Computed values

With HSE06, we obtain for a substitutional hafnium impurity at the titanium site in Co3TaTi2 (P4/mmm, no. 123) (site fraction 1/8) (remark: doubtful: the cells may be in different spin or electronic states, so their differences needn't come from the stated change) a density of states within about 0.4 eV of the Fermi level of 0.369 states/eV per atom, a spin polarisation near the Fermi level of 47.19 %, a net spin moment of the cell of 15.26 μB and a largest spin moment on one atom of 1.715 μB.

Calculations on Zr substituting for La (6-fold site) in La3Al2 (P4/mbm) (1 in 18) with SCAN+rVV10 yield a density of states within about 0.4 eV of the Fermi level of 1.118 states/eV per atom.